Simulation summary

wurtzite-structure Al0.75Sc0.25N with 8.33% of its cation sites occupied by Ga, (0001) film with εxx = εyy = +1% in the film plane, one Al32Sc12Ga4N48 SQS supercell, all dipoles reversed together via the layered hexagonal structure / DFT-PBEsol (remark: not checked against measurements) / ΔEsw (switching barrier) 203.0 meV per formula unit / energy of the switched state relative to the initial state, with the dopant sites unchanged 4.3 meV per formula unit
cation-codoped polar orthorhombic HfO2 containing Al (12.5% of cation sites) and Nb (12.5% of cation sites), 0 GPa, one Hf24Al4Nb4O64 quasirandom supercell, spatially uniform +P to −P switching, cross-plane oxygen motion through Pbcm / r2SCAN+rVV10 (remark: not checked against measurements) / ΔEsw (switching barrier) 156.7 meV per formula unit / energy of the switched state relative to the initial state, with the dopant sites unchanged 4.8 meV per formula unit / switched charge density along c divided by two (Ps) 83.7 μC/cm2
wurtzite-structure AlN with 8.33% of its cation sites occupied by Lu, (0001) layer, +2% biaxial strain, one quasi-random Al44Lu4N48 structure, lowest polarization-inversion path found with no constraint on the path, 48 formula units / DFT-PBEsol (remark: not checked against measurements) / ΔEsw (switching barrier) 69.0 meV per formula unit
Ba-doped polar orthorhombic HfO2 (Pca2₁) with Ba on 3.12% of cation sites and charge-compensating vacancies on 1.56% of O sites, (001) film, +1% biaxial strain, Hf31BaO63 SQS cell, homogeneous polarization switching via the tetragonal phase / DFT (LDA) (remark: not checked against measurements; the tetragonal structure is no minimum here, so the path may pass by others) / ΔEsw (switching barrier) 77.8 meV per formula unit / energy of the switched state relative to the initial state, with the dopant sites unchanged 44.8 meV per formula unit / switched charge density along c divided by two (Ps) 48.7 μC/cm2
HfO2, polar orthorhombic Pca21 structure, O sublattice 6.25% vacant with no charge compensation, free of stress, Hf32O60 per cell, easiest unconstrained route found for 180° polarization switching in 32 formula units / HSE06 on r2SCAN+rVV10 geometries (remark: not checked against measurements; may be too low; a path that begins at a vacancy wasn't tried) / ΔEsw (switching barrier) 62.9 meV per formula unit
polar o-Hf0.5Zr0.5O2 with 6.25% of the cations replaced by Ce, (111) epitaxial film, biaxial strain of -3%, alloy modelled by one Hf15Zr15Ce2O64 SQS, spatially uniform switching where the spacer layers turn polar and the polar layers turn into spacers / DFT (r2SCAN) (remark: not checked against measurements) / ΔEsw (switching barrier) 14.6 meV per formula unit / energy of the switched state relative to the initial state, with the dopant sites unchanged -1.6 meV per formula unit / switched charge density along c divided by two (Ps) 52.5 μC/cm2
wurtzite GaN with In on 33.3% of the cation sites, (0001) film at -1% biaxial strain, one quasi-random Ga32In16N48 cell, uniform polarization reversal through the layered hexagonal structure / DFT-PBEsol (remark: not checked against measurements) / ΔEsw (switching barrier) 542.2 meV per formula unit / energy of the switched state relative to the initial state, with the dopant sites unchanged 0.1 meV per formula unit / switched charge density along c divided by two (Ps) 128.0 μC/cm2
wurtzite-structure AlN with 27.1% of its cation sites occupied by Sc, (0001) film with εxx = εyy = -1% in the film plane, one Al35Sc13N48 SQS supercell, all dipoles reversed together via the layered hexagonal structure / HSE06 on r2SCAN+rVV10 geometries (remark: not checked against measurements) / ΔEsw (switching barrier) 345.3 meV per formula unit
Y-doped polar orthorhombic Hf0.5Zr0.5O2 (Pca2₁) with Y on 6.25% of cation sites and charge-compensating vacancies on 1.56% of O sites, 0 GPa, one Hf15Zr15Y2O63 quasirandom supercell, spatially uniform +P to −P switching, tetragonal pathway / HSE06 on r2SCAN+rVV10 geometries (remark: not checked against measurements) / ΔEsw (switching barrier) 44.7 meV per formula unit
wurtzite AlN with Ca on 8.33% of the cation sites and Si on 8.33% of the cation sites, (0001) film at -2% biaxial strain, one quasi-random Al40Ca4Si4N48 cell, lowest unconstrained path found for polarization reversal in 48 formula units / HSE06 on r2SCAN+rVV10 geometries (remark: not checked against measurements) / ΔEsw (switching barrier) 88.2 meV per formula unit
wurtzite-structure GaN with 25% of its cation sites occupied by Sc, zero stress, single Ga36Sc12N48 SQS, homogeneous polarization switching via the nonpolar h-BN-like phase / DFT (LDA) (remark: not checked against measurements) / ΔEsw (switching barrier) 252.1 meV per formula unit / energy of the switched state relative to the initial state, with the dopant sites unchanged 2.0 meV per formula unit
La-doped polar orthorhombic Hf0.5Zr0.5O2 (Pca2₁) with La on 6.25% of cation sites and charge-compensating vacancies on 1.56% of O sites, (111) epitaxial film, biaxial strain of +2%, alloy modelled by one Hf15Zr15La2O63 SQS, spatially uniform switching where the spacer layers turn polar and the polar layers turn into spacers / r2SCAN+rVV10 (remark: not checked against measurements) / ΔEsw (switching barrier) 30.1 meV per formula unit / energy of the switched state relative to the initial state, with the dopant sites unchanged 16.3 meV per formula unit / switched charge density along c divided by two (Ps) 39.1 μC/cm2 / out-of-plane Ps 22.2 μC/cm2
polar orthorhombic (Pca21) Hf0.5Zr0.5O2 with Ti on 18.8% of the cation sites, stress-free, one quasi-random Hf13Zr13Ti6O64 cell, uniform polarization reversal through the tetragonal structure / DFT (LDA) (remark: not checked against measurements; the tetragonal structure is distorted) / ΔEsw (switching barrier) 54.3 meV per formula unit / energy of the switched state relative to the initial state, with the dopant sites unchanged -1.3 meV per formula unit / switched charge density along c divided by two (Ps) 58.3 μC/cm2
wurtzite-structure GaN with 8.33% of its cation sites occupied by B, (0001) film with εxx = εyy = +1% in the film plane, one Ga44B4N48 SQS supercell, all dipoles reversed together via the layered hexagonal structure / HSE06 on r2SCAN+rVV10 geometries (remark: not checked against measurements) / ΔEsw (switching barrier) 444.8 meV per formula unit
wurtzite-structure Al0.67Sc0.33N with 16.7% of its cation sites occupied by In, zero stress, single Al24Sc16In8N48 SQS, homogeneous polarization switching via the nonpolar h-BN-like phase / r2SCAN+rVV10 (remark: not checked against measurements) / ΔEsw (switching barrier) 122.8 meV per formula unit / energy of the switched state relative to the initial state, with the dopant sites unchanged 2.5 meV per formula unit / switched charge density along c divided by two (Ps) 109.0 μC/cm2
wurtzite-structure GaN with 41.7% of its cation sites occupied by Sc, (0001) layer, -2% biaxial strain, one quasi-random Ga28Sc20N48 structure, lowest polarization-inversion path found with no constraint on the path, 48 formula units / DFT-PBEsol (remark: not checked against measurements) / ΔEsw (switching barrier) 71.8 meV per formula unit
wurtzite AlN with La on 16.7% of the cation sites, with the dopants filling adjacent basal planes in turn, stress-free, Al40La8N48 cell, uniform polarization reversal through the layered hexagonal structure / DFT (r2SCAN) (remark: not checked against measurements) / ΔEsw (switching barrier) 391.6 meV per formula unit / energy of the switched state relative to the initial state, with the dopant sites unchanged 0.1 meV per formula unit / switched charge density along c divided by two (Ps) 120.7 μC/cm2
wurtzite-structure ZnO with 50% of its cation sites occupied by Be, zero stress, single Zn24Be24O48 SQS, homogeneous polarization switching via the nonpolar h-BN-like phase / DFT-PBEsol (remark: not checked against measurements) / ΔEsw (switching barrier) 220.2 meV per formula unit / energy of the switched state relative to the initial state, with the dopant sites unchanged -2.7 meV per formula unit / switched charge density along c divided by two (Ps) 101.3 μC/cm2
La–Y co-doped polar o-phase ZrO2 (Pca2_1) with La on 3.12% and Y on 3.12% of cation sites, compensated by vacancies on 1.56% of O sites, 0 GPa, one Zr30LaYO63 quasirandom supercell, spatially uniform +P to −P switching, cross-plane oxygen motion through Pbcm / HSE06 on r2SCAN+rVV10 geometries (remark: not checked against measurements) / ΔEsw (switching barrier) 153.5 meV per formula unit
calcium- and silicon-codoped wurtzite AlN, with 25% and 25% of cation sites occupied, respectively, zero stress, single Al24Ca12Si12N48 SQS, homogeneous polarization switching via the nonpolar h-BN-like phase / DFT (r2SCAN) (remark: not checked against measurements) / ΔEsw (switching barrier) 327.0 meV per formula unit / energy of the switched state relative to the initial state, with the dopant sites unchanged 11.9 meV per formula unit / switched charge density along c divided by two (Ps) 119.9 μC/cm2
polar orthorhombic (Pca2_1) HfO2, Al on 6.25% of cation sites, compensating O vacancies on 1.56% of O sites, uncompensated O vacancies on 1.56% of O sites, 0 GPa, one Hf30Al2O62 quasirandom supercell, spatially uniform +P to −P switching, tetragonal pathway / DFT-PBEsol (remark: not checked against measurements; the tetragonal structure is distorted) / ΔEsw (switching barrier) 75.4 meV per formula unit / energy of the switched state relative to the initial state, with the dopant sites unchanged 53.4 meV per formula unit / switched charge density along c divided by two (Ps) 52.1 μC/cm2
calcium- and tantalum-codoped wurtzite GaN, with 4.17% and 2.08% of cation sites occupied, respectively, σ = 0, Ga45Ca2TaN48 SQS (one configuration), lowest path found for P reversal of 48 f.u., no constraint on the path / HSE06 on r2SCAN+rVV10 geometries (remark: not checked against measurements) / ΔEsw (switching barrier) 102.6 meV per formula unit
cation-codoped polar orthorhombic HfO2 containing La (3.12% of cation sites) and Nb (3.12% of cation sites), 0 GPa, one Hf30LaNbO64 quasirandom supercell, spatially uniform +P to −P switching, cross-plane oxygen motion through Pbcm / DFT (LDA) (remark: not checked against measurements) / ΔEsw (switching barrier) 154.7 meV per formula unit / energy of the switched state relative to the initial state, with the dopant sites unchanged 0.3 meV per formula unit / switched charge density along c divided by two (Ps) 67.4 μC/cm2
polar orthorhombic (Pca21) HfO2, (101) film at -1% biaxial strain, uniform polarization reversal with the polar and spacer layers swapping roles / r2SCAN+rVV10 (remark: not checked against measurements) / ΔEsw (switching barrier) 64.7 meV per formula unit / switched charge density along c divided by two (Ps) 56.1 μC/cm2 / out-of-plane Ps 40.7 μC/cm2
Y–Gd co-doped polar o-phase Hf0.5Zr0.5O2 (Pca2_1) with Y on 3.12% and Gd on 3.12% of cation sites, compensated by vacancies on 1.56% of O sites, 0 GPa, one Hf15Zr15YGdO63 quasirandom supercell, spatially uniform +P to −P switching, tetragonal pathway / r2SCAN+rVV10 (remark: not checked against measurements) / ΔEsw (switching barrier) 49.6 meV per formula unit / energy of the switched state relative to the initial state, with the dopant sites unchanged 19.6 meV per formula unit / switched charge density along c divided by two (Ps) 48.8 μC/cm2
orthorhombic Pca2₁ ZrO2, (111) film at +1% in-plane biaxial strain, single-domain switching, cross-plane oxygen motion through Pbcm / HSE06 on r2SCAN+rVV10 geometries (remark: not checked against measurements) / ΔEsw (switching barrier) 174.1 meV per formula unit
polar orthorhombic (Pca21) HfO2 with Al on 12.5% of the cation sites and Ta on 12.5% of the cation sites, stress-free, one quasi-random Hf24Al4Ta4O64 cell, uniform polarization reversal with oxygen crossing the cation planes, through Pbcm / DFT-PBEsol (remark: not checked against measurements) / ΔEsw (switching barrier) 154.2 meV per formula unit / energy of the switched state relative to the initial state, with the dopant sites unchanged 2.3 meV per formula unit / switched charge density along c divided by two (Ps) 81.0 μC/cm2
wurtzite-structure GaN with 33.3% of its cation sites occupied by Y, σ = 0, Ga32Y16N48 SQS (one configuration), lowest path found for P reversal of 48 f.u., no constraint on the path / HSE06 on r2SCAN+rVV10 geometries (remark: not checked against measurements) / ΔEsw (switching barrier) 45.5 meV per formula unit
Y-doped polar orthorhombic ZrO2 (Pca2₁) with Y on 6.25% of cation sites and charge-compensating vacancies on 1.56% of O sites, (001) thin film, in-plane biaxial strain -2%, one Zr30Y2O63 quasirandom supercell, homogeneous ferroelectric switching along the Pbcm path in which O²⁻ penetrates the cation planes / HSE06 on r2SCAN+rVV10 geometries (remark: not checked against measurements) / ΔEsw (switching barrier) 148.4 meV per formula unit
wurtzite-structure Al0.75Sc0.25N with 8.33% of its cation sites occupied by La, (0001) film with εxx = εyy = +2% in the film plane, one Al32Sc12La4N48 SQS supercell, all dipoles reversed together via the layered hexagonal structure / r2SCAN+rVV10 (remark: not checked against measurements) / ΔEsw (switching barrier) 227.4 meV per formula unit / energy of the switched state relative to the initial state, with the dopant sites unchanged 25.0 meV per formula unit / switched charge density along c divided by two (Ps) 99.1 μC/cm2
polar o-ZrO2 with 6.25% of the cations replaced by Ce, (111) epitaxial film, biaxial strain of -2%, alloy modelled by one Zr30Ce2O64 SQS, spatially uniform switching where the spacer layers turn polar and the polar layers turn into spacers / DFT (r2SCAN) (remark: not checked against measurements) / ΔEsw (switching barrier) 20.1 meV per formula unit / energy of the switched state relative to the initial state, with the dopant sites unchanged 0.0 meV per formula unit / switched charge density along c divided by two (Ps) 51.8 μC/cm2
w-AlN:Sc with Sc at 25% of cation sites, filling adjacent (0001) cation layers successively, free of stress, Al36Sc12N48 per cell, easiest unconstrained route found for 180° polarization switching in 48 formula units / DFT (LDA) (remark: not checked against measurements) / ΔEsw (switching barrier) 69.8 meV per formula unit